Simulation summary

compound  symmetry  case  functional  remark  result
free pair of neutral yttrium and barium atoms  -  lowest electronic state found, interaction energy divided by the bare nuclear Coulomb repulsion  scalar-relativistic r²SCAN  not checked against measurements  screening function (1.4 Å apart) 0.00280; screening function (1.5 Å apart) 0.00209; screening function (1.6 Å apart) 0.00155; screening function (1.8 Å apart) 0.000814; screening function (2 Å apart) 0.000398; screening function (2.2 Å apart) 0.000172
Si-Si bond cleavage in Si(SiH3)F2-SiH3 (a cluster model of silicon) by OH⁻ in aqueous solution  -  associative pathway, 3 additional explicit waters, etchant concentration 1 mol/L  LC-ωPBE-D3(BJ)/SMD//B3LYP-D4  this method missed its lab check  Gibbs energy of the reactant complex relative to the separated reactants (25 °C) 34.1 kJ/mol; Gibbs energy of the first transition state relative to the separated reactants (Si-O forms and 2 H transfers, 25 °C) 35.5 kJ/mol; Gibbs energy of the first intermediate relative to the separated reactants (adduct, 25 °C) -51.9 kJ/mol; Gibbs energy of the second transition state relative to the separated reactants (Si-Si breaks, 25 °C) 7.9 kJ/mol; Gibbs energy of the second intermediate relative to the separated reactants (with the bond broken and a new group on the center, 25 °C) -1.8 kJ/mol; Gibbs energy of the third transition state relative to the separated reactants (2 H transfers, 25 °C) 0.9 kJ/mol
amorphous InGaZnO4 of low density (5.24 g/cm³)  -  O atom (bonded to 1 In and 2 Ga; 2.88 Å from the defect) at an O vacancy holding two H (charge +2; as one H on metal and a hydroxyl; the missing O was bonded to 2 In and 1 Ga; nearest metals Ga at 1.8 Å, In at 2.3 Å, In at 2.4 Å, Ga at 3.2 Å and In at 3.4 Å)  r²SCAN  not checked against measurements; a learned potential made the glass; without the cell's charged background, about 0.2 eV higher per unit of positive charge; with the core hole its sign may differ  initial-state O 1s binding-energy shift (relative to its element's mean in the defect-free film) 0.52 eV; initial-state O 1s binding-energy shift (relative to the same atom without the defect) 0.42 eV
gas-phase dissociative electron attachment e⁻ + Rh(hfac)(CO)2 → Rh(CO)2 + hfac⁻  -  hfac: hexafluoroacetylacetonato  B2GP-PLYP-D3(BJ)//ωB97X-D3(BJ)  not checked against measurements  thermochemical threshold energy at 0 K 0.46 eV
zinc-blende AlAs  F-43m  Ge on Al's site, charge +1, no free-carrier scattering, 1e20 defects/cm³  PBEsol (partly with r²SCAN force constants) + T-matrix and Boltzmann transport  the same calculation in r2SCAN missed its lab check on dopants that give free carriers; the defect's scattering is probably a little low  reduction of the lattice thermal conductivity at 300 K 31 %; added thermal resistivity at 300 K 6.3 m K/kW
rutile TiO2 with 6 Zr for Ti in 8 formula units  -  one quasi-random cell, stress-free, space group Cm, the ideal rutile cell's axes a ≤ b  DFT-LDA  not checked against measurements; the cell is polar, so this may be a frozen ferroelectric's response; undoped rutile TiO2 comes out much too soft; includes local shifts around the defects  ionic polarization from formal charges 6.9 μC/cm²
oxygen vacancy (V_O) close to the interface between amorphous HfO2 and amorphous SiO2  -  5.4 Å into the amorphous SiO2 from interface 1, total charge 0, reaction: Si-Si + H2 → Si-H + H-Si  r²SCAN+rVV10  one path at one site in one model; not checked against measurements  energy of the initial state relative to the neutral site alone and H2 in the gas -0.12 eV; energy of the transition state relative to the neutral site alone and H2 in the gas 3.15 eV
nitrogen substituting for oxygen at the 180-degree domain wall on (100) in tetragonal PbTiO3  -  a and b locked to those of SrTiO3, defect with q = -1 at (0, 0.5, 0.5) (non-polar parent cell, fractional), A_wall = 65 Å² per defect, flat-wall switching path  r²SCAN+rVV10  not checked against measurements; uncorrected for its images' field, which can attract the wall  barrier for the wall to step through the defect (easier direction) 0.272 eV; barrier for the wall to step through the defect (harder direction) 0.298 eV; highest overall climb for the wall to pass the defect (easier direction) 0.354 eV; highest overall climb for the wall to pass the defect (harder direction) 0.354 eV
reaction TiCpCl* → TiCl* + (Cp)* on Si-terminated C54-TiSi2(111)  -  -  rev-vdW-DF2  this method missed its lab check; the saddle is mainly another motion than the bond's breaking  activation barrier from the adsorbed reactant 1.30 eV
diffusion of V_Ru along the Σ3 (111) symmetric tilt grain boundary with a [1-10] tilt axis in CsCl-type RuAl  -  -  RPBE  not checked against measurements  segregation energy from the same defect in bulk RuAl (negative if bound) -0.64 eV
freestanding Hf0.5Zr0.5O2 membrane with (010) faces and 6 cation layers, derived from the polar oIII polymorph (Pca2_1)  -  polar axis c, Hf and Zr in alternate planes, with 1 × (3 O replaced by 2 N) on each face per 27 Å² cell  HSE06 on r²SCAN+rVV10 geometries  not checked against measurements; the k-mesh can miss a band edge  ionisation energy (face with the higher vacuum level) 7.11 eV; ionisation energy (face with the lower vacuum level) 5.62 eV; electron affinity (face with the higher vacuum level) 3.89 eV; electron affinity (face with the lower vacuum level) 2.40 eV; calculated band gap (counting any surface states) 3.22 eV
4H-SiC  -  defect pair of antisite C on the Si sublattice and a native C interstitial, 4H polytype, charge +2, Cs symmetry, local vibrational mode: the highest of 5, shared by the defect's C and C  RPBE at r²SCAN's lattice  -  harmonic wavenumber 1407 cm-1
the reaction SiH3N(C(CH3)(NCH(CH3)2))(CH(CH3)2)* → iPr-amd* + SiH3* on Co/Si-terminated CoSi(100)  -  iPr-amd: N,N'-diisopropylacetamidinate  r²SCAN+rVV10//rev-vdW-DF2  the same calculation in rev-vdW-DF2 missed its lab check; a lower path, on which other bonds change too, may exist; it probably has a faster way to split; the slab's lower magnetic state isn't used  activation barrier from the adsorbed reactant 1.77 eV; energy of the transition state relative to the gas-phase reactant -1.09 eV
Rh on Ta's site in amorphous Ni50Ta50  -  mean over sites  PBEsol on r²SCAN geometries  not checked against measurements; a learned potential made the glass; only 2 sites gave a value; sites were chosen for an easy hop of the host's atom  binding energy to a neighbouring Ta vacancy (positive if they attract) -0.44 eV; barrier to hop into a neighbouring Ta vacancy 0.58 eV
c-In2O3  -  defect pair of an In-site vacancy and an O-site vacancy, charge 0, spin 1/2, on the In site with 6 O at a mean 2.19 Å, about C1 symmetry, nucleus: In with 6 O at 2.11 to 2.22 Å, 4.66 Å from the atom with the most spin  HSE  this charge is never the stable one; the isotropic part lacks core polarization  isotropic ¹¹⁵In hyperfine coupling a -11.8 MHz; axial ¹¹⁵In hyperfine coupling b (A∥ = a + 2b) 0.50 MHz
initially bare α-quartz SiO2(0001), closed by siloxane bridges, after adsorbing 0.7 HBr per nm²  -  1.44 nm² cell  HSE06//r²SCAN+rVV10  a rebuilt layer, which a real surface needn't reach  shift of the vacuum level from the unmodified surface (against the potential deep in the slab) -0.17 eV